DFT results

Compound	Space group	System	Theory	Remark	Substitution energy [eV]
Ba3Ta4O12	Im-3m	Sb_{Ta}, substitution level 1/8	PBEsol	-	5.16
BaLaAl2Ge2	P-3m1	Ni_{Al}, substitution level 1/8	PBEsol	doubtful	-0.32
Sn3PtS6Se2	P3m1	As_{Se} (next to 3 Pt), substitution level 1/6	r²SCAN	doubtful: it includes the strain energy of another functional's geometry	0.97
SrCuBi	P-6m2	Sb substituting for Bi, 1 in 8	optB88-vdW	doubtful: it includes the strain energy of another functional's geometry	-0.53